r2SCAN+rVV10 predicts that a gain peak (mostly the O-H stretch of weakly hydrogen-bonded OH bonded to Si; the higher in wavenumber of 2 such) in the infrared difference spectrum (after less before, reacting groups only, field normal to the surface, 20 cm-1 line width) of the step Sn-O-H* + HfCl4 → Sn-O-HfCl3* + HCl (earlier: SnCl4 binds at O-H and loses Cl as HCl, then H2O replaces the grafted group's Cl with OH, releasing HCl (three times)) on α-cristobalite SiO2(101) with 4.9 single silanols per nm² (1.6 nm² cell) (remark: such values missed their lab check in r2SCAN+rVV10; the product may have lower forms) has a harmonic frequency of 3778 1/cm.